formula  space group  system  method  substitution energy E_sub [eV]
LiPd2  Fd-3m  Au substituting for Li, 1 in 8  DFT-PBEsol  1.0